A Fe_i center in cubic gallium arsenide (charge +2, spin 2, about C3v symmetry) was studied in DD-PBE0 on HSE06 geometries, where its total net spin on arsenic atoms equals 0.68 electrons, its total net spin on iron atoms equals 3.15 electrons and its total net spin on gallium atoms equals 0.18 electrons.